{"compound": "Zn(C2H5)2F adsorbed on Ru(0001)", "method": "rev-vdW-DF2", "remark": "this method missed its lab check; some starts fell apart, so it may be short-lived", "E_f (vs. Zn(s), CH4(g), HF(g), H2(g)) [eV]": 1.57}
{"compound": "interstitial H near the interface of amorphous ZrO2 on amorphous Al2O3", "system": "0.6 Å into the amorphous Al2O3 from interface 1, bonded to 1 O at charge +1, bonded to 2 Zr at charge -1", "method": "DFT-r2SCAN", "remark": "one site in one model; shallow levels aren't counted", "stable charge state q at EF = EV (amorphous ZrO2) [e]": 1, "stable charge state at the CBM of amorphous ZrO2 [e]": -1}
{"compound": "the fcc Cu(111) / Al3W-terminated P6322 Al5W(10-10) junction", "system": "listed from the bottom up, matched at 8:1 surface cells, strained by up to 1.9%, each crystal's close-packed rows turned from the last one's by 8°", "method": "DFT-PBEsol", "remark": "the same calculation in r2SCAN missed its lab check; an idealized interface", "work of adhesion of Al5W on Cu [J/m2]": 3.07}
{"compound": "octafluorocyclobutane adsorbed on bare Cu2O(111)", "system": "coverage 0.81 per nm², intact", "method": "ωB97M-V//r2SCAN+rVV10", "remark": "not checked against measurements; the surface is metastable, as it has a lower form", "adsorption energy (negative if bound) [eV]": -0.44}
{"compound": "clean (0001) surface of β-Si3N4", "system": "surface Si atom (bonded to 3 N, and to C of the adsorbate; 0.2 Å below the adsorbate-free surface's top heavy atom) beside intact adsorbed RuCp2, coverage 0.67 × 10¹⁴ cm⁻²", "method": "HSE06 ΔSCF on r2SCAN+rVV10 geometries", "remark": "its lab check passed, but had no case like this; the surface is metastable, as it has a lower form; partly dissociated, with a bond stretched by over 18%", "Si 2p3/2 core-electron binding energy (CEBE) from the adsorbate-free substrate's vacuum level on a scale anchored to one measured line [eV]": 106.64, "EB(Si 2p3/2) − EB(substrate Si 2p3/2) [eV]": -0.17}
{"compound": "breaking of the silicon–oxygen bond of SiF3-OSiH3, a cluster mimicking SiO2, by the F⁻ anion with the NH4⁺ cation in water", "system": "3 extra explicit H2O, [preassociated etchant] = 1 M, associative mechanism", "method": "ωB97M-V/SMD//B3LYP-D4", "remark": "this method missed its lab check; no saddle was found, so a constrained structure stands in for it; in ωB97M-V/SMD it lies below a neighboring minimum, so is no barrier from that side", "G(TS1) − G(separated reactants) for Si–F formation at 25 °C [kJ mol⁻¹]": 23.7}
{"compound": "InGaZnO4 (amorphous, low density, 4.75 g/cm³)", "system": "O atom (neighbours Ga at 1.82 Å (which has 4 O), In at 2.19 Å (5 O), In at 2.22 Å (5 O)), quenched structure 4, no defects", "method": "r2SCAN ΔSCF", "remark": "not checked against measurements; a learned potential made the glass", "ΔBE(O 1s) relative to the O mean in the defect-free film [eV]": -0.57}
{"compound": "chlorine-terminated Si(110) surface", "system": "reaction SiH2(g) + Cl* → SiH2Cl* (insertion in a surface bond) at a surface Si atom, slab model with a 1.25 nm² lateral cell", "method": "HSE06-D3(BJ)//r2SCAN+rVV10", "remark": "not checked against measurements; includes the strain of a crowded layer", "transition-state energy relative to the adsorbed state [eV]": 0.38, "reverse activation barrier Ea(rev) [eV]": 2.58}
{"compound": "solid Zr(C5Me5)(C7H15N2)(Me)2 (C7H15N2 has SMILES CCN=C[N-]C(C)(C)C)", "system": "molecular crystal, P21/c, Z = 4 (primitive cell), ordered model of the disordered structure", "method": "r2SCAN+rVV10//rev-vdW-DF2", "remark": "the same calculation in rev-vdW-DF2 missed its lab check on differences between like compounds", "magnitude of the static lattice energy (vibrations neglected) [kJ mol⁻¹]": 137.9, "sublimation enthalpy at 298 K, estimated as the static lattice energy magnitude minus 2RT [kJ mol⁻¹]": 132.9}
{"compound": "the (31-44) twin boundary in WC-type TaN", "method": "DFT-r2SCAN", "remark": "not checked against measurements; a lower structure may exist; the cut leaves faces that lie above the crystal's plain ones", "separation work [J/m2]": 3.98}
{"compound": "ligand redistribution WCl6(g) + SiH2I2(g) → WCl5I(g) + SiH2ClI(g)", "method": "PW6B95-D3(BJ)//ωB97X-D3(BJ)", "remark": "not checked against measurements", "enthalpy of reaction at 298 K [kJ mol⁻¹]": -7.2}
{"compound": "bromine transfer from adsorbed SiBr4 to the Si-terminated HfSi(210) surface (b < c < a setting) to form adsorbed SiBr3", "method": "r2SCAN+rVV10//rev-vdW-DF2", "remark": "not checked against measurements", "energy of reaction with all species adsorbed separately [eV]": -2.43}
{"compound": "the gas-phase dissociative ionization e⁻ + SnEtCl3 → SnEtCl2 + Cl⁺ + 2 e⁻", "method": "B2GP-PLYP-D3(BJ)//ωB97X-D3(BJ)", "remark": "not checked against measurements", "thermochemical threshold at 0 K [eV]": 16.57}
{"compound": "amorphous SiO2 with 4.1 OH per nm²", "system": "reaction [C4H7O2]* + Hf(NMe2)4 → NMe2* + [C4H7O2]Hf(NMe2)3 (Hf(NMe2)4 = tetrakis(dimethylamido)hafnium) at a full inhibitor layer of butanoic acid (bound by nPrCOOH + OH* → C4H7O2* + H2O; 3.4 per nm²), 1.45 nm² cell, gas at 10 Pa", "method": "transition-state theory on rev-vdW-DF2//r2SCAN+rVV10", "remark": "not checked against measurements; an unconfirmed saddle; one patch of a glass that a learned potential made; the slab has a lower form; with estimated vibrations", "log10(k/s⁻¹) from the adsorbed state at 250 °C": -5.4}
{"compound": "Sn(NMe2)4 adsorbed on 4H-SiC(0001), with one OH on each top Si atom", "system": "not dissociated, surface concentration 1.02E14 cm-2", "method": "r2SCAN+rVV10", "remark": "an idealized termination", "E_def,surf [eV]": 0.31, "deformation energy of the adsorbate [eV]": 0.36, "interaction energy between the deformed adsorbate and the deformed surface [eV]": -1.53, "dispersion component of the adsorption energy from the nonlocal correlation functional [eV]": -0.76}
{"compound": "zinc blende GaN with Zn on 4.17% of the cation sites and Zr on 4.17% of the cation sites", "system": "stress-free, one quasi-random Ga44Zn2Zr2N48 cell", "method": "r2SCAN+rVV10", "average QTAIM atomic charge of Ga [e]": 1.65, "average QTAIM atomic charge of Zr [e]": 2.29, "average QTAIM atomic charge of Zn [e]": 1.10, "average QTAIM atomic charge of N [e]": -1.65}